r2SCAN on HSE06 geometries gives a substitutional Ta impurity at the Hf site next to a substitutional La impurity at the Hf site in ferroelectric orthorhombic HfO2 (charge +1, spin 1/2, about C1 symmetry, nucleus: O with 1 O at 2.07 Å, 2 Hf at 2.08 to 2.09 Å and 1 La at 2.31 Å, with the most spin) (remark: a lower, rearranged state exists; the electron may be partly the host's own) a ¹⁷O quadrupolar coupling constant CQ of -7.92 MHz and an integrated spin magnetization in the atom's Voronoi volume of 0.482 electrons.
r2SCAN on HSE06 geometries predicts that Ca on Ga's site next to interstitial H in beta-Ga2O3 (C2/m) (charge +1, spin 1/2, on the Ga site with 6 O at a mean 2.00 Å, about C1 symmetry, nucleus: O with 3 Ga at 1.84 to 1.98 Å, 2.78 Å from the atom with the most spin) has a ¹⁷O quadrupolar coupling constant CQ of 3.27 MHz and an integrated spin magnetization in the atom's Voronoi volume of 0.108 electrons.
r2SCAN on HSE06 geometries predicts that Rh on Ti's site in rutile TiO2 (P42/mnm) (charge 0, spin 1/2, about C2h symmetry, nucleus: O with 2 Ti at 1.90 to 1.96 Å and 1 Rh at 2.00 Å, 2.0 Å from the atom with the most spin, mean of 2 alike) has a ¹⁷O quadrupolar coupling constant CQ of -4.92 MHz and an integrated spin magnetization in the atom's Voronoi volume of 0.013 electrons.
r2SCAN on HSE06 geometries predicts that a substitutional N impurity at the O site next to a substitutional N impurity at the O site in MgO (charge +3, spin 1/2, about C2v symmetry, nucleus: O with 6 Mg at 2.08 to 2.20 Å, 3.03 Å from the atom with the most spin, mean of 4 alike) has a ¹⁷O quadrupolar coupling constant CQ of 0.68 MHz and an integrated spin magnetization in the atom's Voronoi volume of 0.007 electrons.
r2SCAN on HSE06 geometries gives Ga on Al's site next to interstitial Cu in alpha-Al2O3 (R-3c) (charge +2, spin 1/2, about C1 symmetry, nucleus: O with 4 Al at 1.89 to 2.07 Å and 1 Cu at 2.04 Å, 2.04 Å from the atom with the most spin) a ¹⁷O quadrupolar coupling constant CQ of 2.11 MHz and an integrated spin magnetization in the atom's Voronoi volume of 0.018 electrons.
r2SCAN on HSE06 geometries gives a substitutional Sn impurity at the Zn site next to a substitutional Ag impurity at the Zn site in OZn (charge +2, spin 1/2, about C1 symmetry, nucleus: O with 3 Zn at 1.98 Å and 1 Ag at 2.15 Å, 2.15 Å from the atom with the most spin) a ¹⁷O quadrupolar coupling constant CQ of -3.35 MHz and an integrated spin magnetization in the atom's Voronoi volume of 0.205 electrons.
r2SCAN on HSE06 geometries predicts that a substitutional N impurity at the O site next to a substitutional F impurity at the O site in HfO4Si (I41/amd, no. 141) (charge +1, spin 1/2, about Cs symmetry, nucleus: O with 1 Si at 1.62 Å and 2 Hf at 2.12 to 2.27 Å, 2.85 Å from the atom with the most spin, mean of 2 alike) has a ¹⁷O quadrupolar coupling constant CQ of -2.66 MHz and an integrated spin magnetization in the atom's Voronoi volume of 0.014 electrons.
PBEsol on HSE06 geometries gives an O vacancy next to a substitutional N impurity at the O site in zircon-type O4SiZr (charge +2, spin 1/2, about Cs symmetry, nucleus: O with 1 Si at 1.63 Å and 2 Zr at 2.15 to 2.21 Å, 2.97 Å from the atom with the most spin, mean of 2 alike) (remark: the sign means little, as η is near 1) a ¹⁷O quadrupolar coupling constant CQ of -2.34 MHz.